## C$_{4}$H$_{12}$Cl$_{4}$S$_{2}$Sn [P2$_{1}$/c, No. 14]
r²SCAN+rVV10 results
closest C–H contact distance: 1.09 angstrom
closest C–S contact distance: 1.80 angstrom
closest Sn–Cl contact distance: 2.43 angstrom

## Ba3SrCu2 [C2/m]
r²SCAN+rVV10 results
smallest copper–copper separation d$_{min}$: 2.46 angstrom
closest Sr–Cu contact distance: 3.13 angstrom
closest Ba–Cu contact distance: 3.17 angstrom

## Ba$_{3}$AcSb$_{3}$ [Cc, No. 9]
r²SCAN+rVV10 results
closest Ac–Sb contact distance: 3.34 angstrom
closest Ba–Sb contact distance: 3.43 angstrom

## NaNpBr4 [Imma]
r²SCAN+rVV10 results
closest Np–Br contact distance: 2.85 angstrom
closest Na–Br contact distance: 2.89 angstrom

## C10H10N2O [P-1]
r²SCAN+rVV10 results
closest H–N contact distance: 1.03 angstrom
closest C–H contact distance: 1.08 angstrom
closest C–O contact distance: 1.24 angstrom
closest C–N contact distance: 1.29 angstrom
smallest carbon–carbon separation d$_{min}$: 1.38 angstrom

## VRh$_{6}$Ga$_{5}$ [Cmmm, No. 65]
r²SCAN results
closest Rh–Ga contact distance: 2.57 angstrom
closest V–Rh contact distance: 2.63 angstrom

## CrP$_{3}$O$_{9}$ [P$\bar{6}$c2, No. 188]
r²SCAN+U results
closest P–O contact distance: 1.49 angstrom
closest Cr–O contact distance: 1.97 angstrom

## ScCoBN [P4/nmm]
r²SCAN results
closest B–N contact distance: 1.48 angstrom
closest Co–B contact distance: 2.02 angstrom
closest Sc–N contact distance: 2.14 angstrom